compound	symmetry	functional	highest spin moment of any atom [μB]
ScFe2Al2O7	C2/c	PBE+U	4.030